DFT results

transition-state theory on r²SCAN+rVV10 gives the reaction Ru(EtCp)* + H2 → RuH(EtCp)* + H* (with that H on an atom that held the fragment) on methylated amorphous SiO2 (a model of SiOCH), with 2.8 Si-CH3 and 1.4 OH per nm², carrying the product of O-H* + Ru(EtCp)(dmpd) → O-Ru(EtCp)* + Hdmpd (1.45 nm² cell, gas at 10 Pa) (remark: not checked against measurements; one patch of a glass that a learned potential made; the precursor's own reaction is doubtful; the product can fall back, so it assumes a further step that takes 1 s; the slab may have a lower form) a log10 of the site-normalized net reaction rate in s⁻¹ at 150 °C, with competing channels neglected of -16.0, a log10 of the site-normalized net reaction rate in s⁻¹ at 250 °C, with competing channels neglected of -14.9, a log10 of the site-normalized net reaction rate in s⁻¹ at 350 °C, with competing channels neglected of -14.2 and a log10 of the site-normalized net reaction rate in s⁻¹ at 450 °C, with competing channels neglected of -13.6.